First-principles data

According to DFT-PBEsol, a neutral vacancy on the sulfur sublattice in a sheet of WS2 (tungsten sulfide) (36-atom cell) has a CBM depth below vacuum of 4.42 eV.
Experiment gives TiO2 (rutile, P42/mnm) an electron affinity of 3.9 eV (approximate). According to DFT-PBE, rutile TiO2(001) (7.4 Å film) has a CBM depth below vacuum of 4.15 eV.
Measurements on NaI (Fm-3m) find an electron affinity of 1.5 eV. At the DFT-r2SCAN level, NaCl-type NaI(110) (4.5 Å film) shows a CBM depth below vacuum of 1.90 eV.
At the DFT-PBE level, a nanosheet of Si3H (with Cl for the outermost H) shows a CBM depth below vacuum of 4.81 eV.
According to DFT-PBEsol, CdZn4SSe4(100) in Imm2 (6.0 Å film) has a CBM depth below vacuum of 3.83 eV.
At the DFT (LDA) level, the (111) face of SnF2 (tin fluoride) in Fm-3m (16.7 Å film) shows a CBM depth below vacuum of 2.60 eV.
At the DFT-PBEsol level, GeSi3(11-20) in R3m (15.5 Å film, hydrogen-capped) shows a CBM depth below vacuum of 3.78 eV.
According to DFT-PBE, WSBr(001) in F-43m (15.1 Å film) has a CBM depth below vacuum of 3.99 eV.
At the RPBE level, Sn2GeSiO8(100) in Cmm2 (9.6 Å film) shows a CBM depth below vacuum of 6.30 eV.
At the DFT-HSE06 level, the (010) surface of GeSn2N4 in P21/m (8.3 Å film) shows a CBM depth below vacuum of 5.17 eV.
According to DFT-PBEsol, the (11-20) surface of Cd3Se2Te in P3m1 (6.6 Å film) has a CBM depth below vacuum of 4.06 eV.
According to PW91, the (11-20) face of CdZnTe2 (cadmium zinc telluride) in R3m (9.0 Å film) has a CBM depth below vacuum of 3.80 eV.
At the DFT (LDA) level, In5P2As2Sb(100) in I-4m2 (8.6 Å film) shows a CBM depth below vacuum of 4.25 eV.
Experimentally, Y2O3 (Ia-3) has an electron affinity of 1.84 eV. At the optB86b-vdW level, the (0001) face of Y2O3 (yttrium oxide) in R-3c (7.6 Å film) shows a CBM depth below vacuum of 1.83 eV.
At the DFT-PBE level, the (110) surface of 3C-SiC in F-43m (9.3 Å film, hydrogen-capped) shows a CBM depth below vacuum of 3.06 eV.
At the DFT-PBEsol level, the (110) surface of Ba2AgSb in Fm-3m (11.6 Å film) shows a CBM depth below vacuum of 2.69 eV.
Experimentally, K3Sb (hexagonal, P63/mmc) has an electron affinity of 1.6 eV (n-type photocathode). At the DFT-PBEsol level, the (0001) surface of K3Sb in P63/mmc (21.4 Å film) shows a CBM depth below vacuum of 1.91 eV.
Experimentally, MoS2 (P63/mmc) has an electron affinity of 4 eV. At the PBE+D3(BJ) level, a nanosheet of rhombohedral MoS2 (2 layers) (remark: doubtful) shows a CBM depth below vacuum of 4.23 eV.
At the MS2 level, a nanosheet of Sn2S3Se in Cm (1 layer) (remark: doubtful) shows a CBM depth below vacuum of 5.05 eV.
Experimentally, HfO2 (phase not stated) has an electron affinity of 2.5 eV. According to DFT-r2SCAN, the (001) surface of monoclinic HfO2 in P21/c (5.2 Å film) has a CBM depth below vacuum of 2.62 eV.
At the PBEsol+D3(BJ) level, the (11-20) surface of MgSiAs2 in P3m1 (8.0 Å film) shows a CBM depth below vacuum of 4.31 eV.
According to DFT-PBEsol, Cd3Zn2S3Se2(11-20) in R3m (4.0 Å film) has a CBM depth below vacuum of 3.72 eV.
According to PBE+D3(BJ), a nanosheet of ZrTiSnSe6 (zirconium titanium tin selenide) in Cm (2 layers) has a CBM depth below vacuum of 5.51 eV.
According to revPBE, TiSiO4(110) in I41md (4.4 Å film) has a CBM depth below vacuum of 4.44 eV.